Simulation summary

- ZrTiO4 (space group P-4m2), at 10 GPa: rigid-ion Morse (force field) lowest optical phonon frequency at Γ (imaginary shown as negative) -163.5 cm⁻¹
- ZrVSe4 (zirconium vanadium selenide) (space group Pc, No. 7), under biaxial strain of -3.6% in the (001) plane: r²SCAN magnetic moment per atom 0.18 μ_B/atom